PBEsol on r2SCAN+rVV10 geometries gives perovskite-type BaTiO$_{3}$ in which zinc replaces 1 of the barium atoms in 8 formula units (stress-free, space group P4mm, pseudocubic axes a ≤ b ≤ c) (remark: not checked against measurements) a mean Born effective charge of Ti along a of 6.61 e, a mean Born effective charge of Ti along b of 6.61 e, a mean Born effective charge of Ti along c of 5.08 e, a mean Born effective charge of O along a of -3.11 e, a mean Born effective charge of O along b of -3.11 e and a mean Born effective charge of O along c of -2.61 e.